First-principles data

3C-silicon carbide (space group F-43m), chromium on the silicon site (Cr_Si), 3C polytype, charge 0, spin 1, about Td symmetry, nucleus: C with 4 Si at 1.89 Å, 3.62 Å from the atom with the most spin, mean of 12 alike / PBEsol on HSE06 geometries / isotropic ¹³C hyperfine coupling constant 0.20 MHz / axial component b of the carbon-13 hyperfine tensor (A∥ = a + 2b) 0.47 MHz / N↑ − N↓ in the atom's Voronoi cell 0.001 electrons
C (carbon) (space group Fd-3m), substitutional sodium (Na_C), charge 0, spin 3/2, about Td symmetry, nucleus: C with 4 C at 1.52 to 1.54 Å, 3.67 Å from the atom with the most spin, mean of 12 alike / DD-PBE0 on HSE06 geometries / isotropic ¹³C hyperfine coupling constant 2.36 MHz / axial component b of the carbon-13 hyperfine tensor (A∥ = a + 2b) 0.51 MHz / N↑ − N↓ in the atom's Voronoi cell 0.009 electrons